{"compound": "dehydrated amorphous SiO₂ with strained, exposed Si sites and 1.4 free OH/nm²", "system": "C atom (bonded to H and 2 C; one of 3 alike) of intact adsorbed pyridine, adsorbed at an areal density of 0.69/nm²", "method": "r2SCAN ΔSCF on r2SCAN+rVV10 geometries", "remark": "not checked against measurements; one small patch, and a learned potential made the glass; the surface is metastable, as it has a lower form", "initial-state part of the C 1s shift (relative to C bonded to H and 2 C in gaseous pyridine, 1.39 and 1.39 Å from its heavy neighbours) [eV]": 2.01}
{"compound": "germanium (Ge)", "space_group": "No. 227", "system": "Ge-site P impurity at the 30-degree Shockley partial dislocation, Burgers vector 1/6⟨112⟩, line along ⟨110⟩, glide plane (111), core structure: glide set, with its core atoms paired along the line, one defect per 16.1 Å of line", "method": "r2SCAN", "nearest-neighbor distance of P in bulk, q = +1 [angstrom]": 2.43, "Lowdin charge of P, bulk defect in charge state +1 [e]": 0.07}
{"compound": "Zn/Ti co-substituted GaN in the layered hexagonal phase, kept flat, with cation-site fractions of 4.17% and 4.17%, respectively", "system": "zero external stress, random alloy modelled by one Ga₄₄Zn₂Ti₂N₄₈ SQS", "method": "HSE06 on r2SCAN+rVV10 geometries", "remark": "not checked against measurements", "energy referenced to the wurtzite polymorph [meV per formula unit]": 437.9}
{"compound": "thermal ALD of IrAl on Al/Ir-terminated IrAl(110) from Ir(Me-amd)(CO)2, then Al(CH3)3, then H2", "system": "doses: 10 Pa for 2 s then 100 Pa for 10 s then 100 Pa for 10 s, with 5 s purges, Me-amd: N,N'-dimethylacetamidinate", "method": "a mean-field microkinetic model on r2SCAN+rVV10//rev-vdW-DF2 (worse than guessing on published processes)", "remark": "this model missed its lab check; growth from the precursor alone may be false; the precursor already loosens a ligand as it lands; the model has no sink for the precursor's carbon, so any that stays limits growth; no growth of IrAl, with solid C favoured; that may be false, as this functional puts deposition too far uphill; not yet steady", "net Al loading per cycle at T = 100 °C [atoms/nm²]": 0.00, "net Ir loading per cycle at T = 100 °C [atoms/nm²]": 0.016}
{"compound": "gas-phase reaction [La(NH2)3]2 → 2 La(NH2)3", "method": "a collision-limit estimate on ωB97M-V//PBE0-D3(BJ)", "remark": "not checked against measurements", "upper bound on log10(k∞/s⁻¹) at 200 °C": -6.7, "upper bound on log10(k∞/s⁻¹) at 300 °C": -2.2, "upper bound on log10(k∞/s⁻¹) at 400 °C": 1.0}
{"compound": "the Ta-terminated rock-salt TaN(111) / Al-terminated θ-CuAl2(110) junction", "system": "listed from the bottom up, matched at 7:3 surface cells, strained by up to 1.6%, each crystal's close-packed rows turned from the last one's by 17°", "method": "r2SCAN", "remark": "an idealized interface; a lower structure may exist", "interlayer spacing (between the lower TaN and the upper CuAl2) [Å]": 2.25, "shortest N–Al bond length across the TaN(bottom)/CuAl₂(top) interface [angstrom]": 3.52, "shortest N–Cu bond length across the TaN(bottom)/CuAl₂(top) interface [angstrom]": 3.30, "shortest Ta–Al bond length across the TaN(bottom)/CuAl₂(top) interface [angstrom]": 2.69, "shortest Ta–Cu bond length across the TaN(bottom)/CuAl₂(top) interface [angstrom]": 2.57}
{"compound": "gaseous OsH4⁺", "system": "doublet, cation of: osmium tetrahydride", "method": "ωB97X-D3(BJ)", "ZPE [eV]": 0.760, "lowest normal-mode frequency (harmonic) [cm⁻¹]": 262, "highest harmonic frequency [cm⁻¹]": 2421}
{"compound": "2H-MoS2 (P63/mmc) with Nb on 12.5% of the Mo sites (2.3×10²¹ cm⁻³)", "system": "bulk layered crystal, periodic array of neutral dopants, at the undoped r2SCAN+rVV10 lattice, no spin-orbit coupling", "method": "r2SCAN on r2SCAN+rVV10 geometries", "remark": "not checked against measurements", "number of mobile holes per impurity atom": 1}
{"compound": "bare wurtzite ZnO(10-10)", "system": "reaction Zn* + Hhfac(g) → Zn(hfac)* + H* (on O) at a top Zn atom (originally bonded to 3 O), 1.34 nm² cell", "method": "rev-vdW-DF2//r2SCAN+rVV10", "remark": "not checked against measurements", "energy of reaction for ligand uptake [eV]": -2.17}
{"compound": "CoAl", "space_group": "Pm-3m", "system": "F migration by the interstitial mechanism, under 1 bar each of HF and H2, as if the solution stayed dilute and no compound formed", "method": "PBEsol + harmonic transition-state theory on rescaled r2SCAN geometries and vibrations", "remark": "not checked against measurements; run without spin, though r2SCAN would give the crystal moments", "log10 permeability in atoms/(m·s) at 100 °C": -39.9, "log10 permeability in atoms/(m·s) at 400 °C": -14.1, "log10 permeability in atoms/(m·s) at 800 °C": -2.0}
{"compound": "CoH(acac) + AlH₂(acac) product channel of the gas-phase Co(acac)2 + AlH₃ reaction", "system": "acac: acetylacetonate", "method": "transition-state theory with Eckart tunneling on r2SCAN-D4//ωB97X-D3(BJ)", "remark": "not checked against measurements; in ωB97M-V at 300 °C it's limited by collisions, so only an upper bound; one step's saddle wasn't found in DFT; overstated, as the saddle lies below the reactants", "log₁₀ of the rate coefficient in cm³ molecule⁻¹ s⁻¹ at 100 °C in the high-pressure limit": -9.4, "log₁₀ of the rate coefficient in cm³ molecule⁻¹ s⁻¹ at 200 °C in the high-pressure limit": -9.3, "log₁₀ of the rate coefficient in cm³ molecule⁻¹ s⁻¹ at 300 °C in the high-pressure limit": -9.3, "log₁₀ of the rate coefficient in cm³ molecule⁻¹ s⁻¹ at 400 °C in the high-pressure limit": -9.2}
{"compound": "hexagonal GaN (P63mc) with Si substituting for 2.78% of the Ga atoms (1.2×10²¹ cm⁻³)", "system": "host at its undoped r2SCAN lattice constants, with an ordered array of neutral impurities", "method": "r2SCAN", "remark": "not checked against measurements", "spin-orbit correction to the Fermi energy measured from the conduction band minimum of the undoped host with rigid bands at the same electron density [eV]": 0.000}
{"compound": "Si dangling bond (backed by three Si) near the interface of SiO2 on Si(001) under 1.5% biaxial compression", "system": "Fermi level at the VBM of Si, H₂ molecules as reference, 0.9 Å into Si from interface 2", "method": "HISS", "remark": "one site in one model; not checked against measurements", "E_f from the H-passivated site, q = +1 [eV]": 1.30, "E_f from the H-passivated site, q = 0 [eV]": 1.17, "E_f from the H-passivated site, q = -1 [eV]": 2.31}
{"compound": "amorphous Si3N4 with 4.3 NH2 and 4.3 NH per nm²", "system": "reaction Ru(dmbd)(CO)3 → Ru(dmbd)(CO)2* + CO (Ru(dmbd)(CO)3 = tricarbonyl(2,3-dimethylbutadiene)ruthenium) at a full inhibitor layer of acetylacetone (enol) (bound by Hacac + NH2* → C5H7O2* + NH3; 3.4 per nm²), 1.16 nm² cell, gas at 10 Pa", "method": "transition-state theory on r2SCAN+rVV10", "remark": "not checked against measurements; a structure isn't fully relaxed; from a constrained structure, not a true saddle; its edge-sharing tetrahedra may be unusually reactive; one patch of a glass that a learned potential made; the final products' energy is unknown; the slab has a lower form; with estimated vibrations", "log10 of the site-normalized net reaction rate in s⁻¹ at 150 °C, with competing channels neglected": -85.7, "log10 of the site-normalized net reaction rate in s⁻¹ at 250 °C, with competing channels neglected": -69.4, "log10 of the site-normalized net reaction rate in s⁻¹ at 350 °C, with competing channels neglected": -58.3}
{"compound": "gas-phase dissociative electron attachment e⁻ + GeHMe2 → GeHMe⁻ + CH3", "method": "CCSD(T)//ωB97X-D3(BJ)", "remark": "not checked against measurements", "thermochemical threshold at 0 K [eV]": 1.35}
{"compound": "GeSi₃", "space_group": "No. 115", "system": "Ge-site Mo (Mo_Ge), alloy with an ordered atomic arrangement", "method": "r2SCAN with HSE06 band edges", "remark": "less sure for a partly filled d or f shell; a charge may not be stable; this method missed its lab check", "transition level ε(0/1-) measured from the VBM [eV]": 0.90, "transition level ε(0/1-) measured down from the CBM [eV]": 0.02}
{"compound": "Ti-site Mn dopant–oxygen vacancy complex at the 180° (100) domain wall in tetragonal PbTiO₃", "system": "a and b held at SrTiO₃ values, defect charge 0, coordinates (0.5, 0.5, 0.5) and (0.5, 0.5, 0) referred to the paraelectric parent cell, one complex in 65 Å² of wall, propagation under a planar-wall constraint", "method": "LDA on r2SCAN+rVV10 geometries", "remark": "not checked against measurements; may not be converged with the cell's length", "DW migration barrier, defect-free, same wall area [eV]": 0.360}
{"compound": "a-InGaZnO₄ obtained at a quenching rate of 3 K ps⁻¹", "system": "nearest metal to an H on metal at interstitial H (charge -1)", "method": "r2SCAN", "remark": "such values missed their lab check, which had only other elements; a learned potential made the glass; most sites include a lasting rearrangement of the glass; most sites probably have a lower form", "mean magnitude of the ¹¹⁵In quadrupolar coupling constant C_Q over 7 sites where that atom is In [MHz]": 279, "¹¹⁵In nuclear quadrupole coupling constant C_Q (absolute value, minimum over 7 indium sites) [MHz]": 102, "maximum magnitude of the ¹¹⁵In quadrupolar coupling constant C_Q over 7 In sites [MHz]": 470, "variability (1 SD) in the magnitude of the ¹¹⁵In QCC (C_Q) across 7 In-occupied sites [MHz]": 132}
{"compound": "gaseous SiF3(O2CH)", "system": "name: trifluoro(formato)silane", "method": "ωB97X-D3(BJ)", "ZPE [eV]": 0.933, "lowest normal-mode frequency (harmonic) [cm⁻¹]": 76, "highest harmonic frequency [cm⁻¹]": 3110}
{"compound": "Ru(C6H6)(tmm) adsorbed on Ru(0001) precovered with 12.6 O per nm²", "system": "1.59 nm² cell, tmm: trimethylenemethane", "method": "RPBE//rev-vdW-DF2", "remark": "the same calculation in rev-vdW-DF2 missed its lab check on clean surfaces; includes a transfer of charge that depends on the cell, and is probably overstated; it binds differently on the clean surface", "change in adsorbate binding energy from the clean surface (positive = weakened, negative = strengthened) [eV]": -0.13}
{"compound": "bare molybdenum(110)", "system": "reaction [C5H7O2]* + MoCp2H2 → H* + [C5H7O2]MoH(C5H5)2* (MoCp2H2 = bis(cyclopentadienyl)dihydridomolybdenum) at a full inhibitor layer of acetylacetone (enol) (bound by Hacac → C5H7O2* + ½ H2; 3.3 per nm²), less one molecule per cell,, cell footprint 1.54 nm²", "method": "optB88-vdW//r2SCAN+rVV10", "remark": "not checked against measurements; from a constrained structure, not a true saddle", "ETS − E(separated reactants) [eV]": 4.17, "ETS − EIS, with the adsorbed state as initial state (IS) [eV]": 5.10}
{"compound": "gas-phase dissociative ionization e⁻ + SiMe2(NEtMe) → SiMe(NEtMe)⁺ + CH3 + 2 e⁻", "method": "PBE0-D3(BJ)//ωB97X-D3(BJ)", "remark": "not checked against measurements", "thermochemical threshold at 0 K [eV]": 9.43}
{"compound": "a Si dangling bond (backed by three O) near the interface of SiO2 on Si0.75Ge0.25(001) strained to Si", "system": "3.6 Å into the amorphous SiO2 from interface 2, total charge 0, reaction: Si-H + HF → Si-F + H2", "method": "r2SCAN+rVV10", "remark": "one path at one site in one model; not checked against measurements", "energy of the reaction's starting structure, taking the isolated uncharged passivated site plus HF in vacuum as zero [eV]": -0.58, "relative energy of the transition structure (zero: neutral passivated defect alone + gaseous HF) [eV]": 1.02, "energy of the separated products relative to the separated reactants [eV]": -1.52}
{"compound": "threefold-coordinated (sp²) amorphous BN", "system": "one H2 molecule, most stable location in one simulation box, center-to-nearest-atom distance in undisturbed glass: 2.99 Å, shortest contact: H···B 2.95 Å", "method": "r2SCAN+rVV10", "remark": "not checked against measurements; the glass is a bond-switching model; for the intact gas, which may also react with the glass", "incorporation energy relative to the isolated gas species (negative if bound) [eV]": -0.19, "E_sol(with ZPE) − E_sol(without ZPE) [eV]": 0.05}
{"compound": "gaseous NbF5", "system": "name: niobium pentafluoride", "method": "ωB97M-V without VV10//ωB97X-D3(BJ)", "magnitude of the dipole moment [D]": 0.01}
{"compound": "tetragonal barium titanate", "system": "Ti-site Rh (Rh_Ti)", "method": "DD-RSH-CAM", "remark": "the perfect host is probably unstable at 0 K", "dNN(Rh–O) at q = +3 [angstrom]": 1.83, "distance of the Rh atom from the lattice site, charge +3 [angstrom]": 0.13, "dNN(Rh–O) at q = +1 [angstrom]": 1.84, "distance of the Rh atom from the lattice site, charge +1 [angstrom]": 0.14, "dNN(Rh–O) at q = 0 [angstrom]": 1.97, "distance of the Rh atom from the lattice site, charge 0 [angstrom]": 0.14}
{"compound": "an O vacancy near the interface of amorphous ZrO2 on amorphous Al2O3", "system": "5.6 Å into the amorphous ZrO2 from interface 2, at a site bonded to 3 Zr, Fermi level at the VBM of amorphous ZrO2, against O2 molecules", "method": "r2SCAN", "remark": "one site in one model; not checked against measurements", "formation energy of the 0 charge state [eV]": 6.27}
{"compound": "hydroxylated (1̄11) face of monoclinic-phase ZrO₂ bearing 4.5 bridging OH groups per square nanometer", "system": "Si atom (in SiH2; bonded to 2 H, and to 2 O and Zr of the surface) of reacted SiH2I2 (split into SiH2 (on O and Zr), I (on Zr) and I (with no bond to the surface)), adsorbed at an areal density of 0.75/nm²", "method": "HSE06 ΔSCF on r2SCAN+rVV10 geometries", "remark": "its lab check passed, but had no case like this; other products may be lower", "Si 2p3/2 XPS binding energy referred to the vacuum level of the surface before adsorption and calibrated to a single measured peak [eV]": 106.60}
{"compound": "ferroelectric lithium niobate", "space_group": "No. 161", "system": "Li-site Mo (Mo_Li)", "method": "G0W0@r2SCAN + r2SCAN relaxation energies", "remark": "less sure for a partly filled d or f shell; an unsure finite-size correction; the host's gap is unsure; not converged with the cell's size; not checked against measurements", "transition level ε(5+/4+) measured from the VBM [eV]": 2.64}
{"compound": "Ru(C₂H₅)Cl(CO)₃* → Ru(C₂H₄)Cl(CO)₃* + H* on the Al-terminated RuAl(100) surface", "method": "rev-vdW-DF2", "remark": "this method puts whole depositions too far uphill", "surface reaction energy ΔE, each adsorbate in its own cell [eV]": 0.40}
{"compound": "Ru adatom on bare GaN(101̄0)", "method": "r2SCAN+rVV10", "shortest distance to an N atom at the most stable adsorption site [angstrom]": 2.16, "vertical distance above the outermost atom of the clean surface, at the minimum-energy site [angstrom]": 1.44, "Bader charge at the lowest-energy site [e]": 0.31, "absolute Hirshfeld spin moment of the adatom at its most stable site [Bohr magnetons]": 2.13}
{"compound": "gas-phase dissociative attachment (e + SeH(NCO) → NCO + SeH⁻)", "method": "PBE0-D3(BJ)//ωB97X-D3(BJ)", "remark": "not checked against measurements", "thermochemical threshold at 0 K [eV]": 0.43}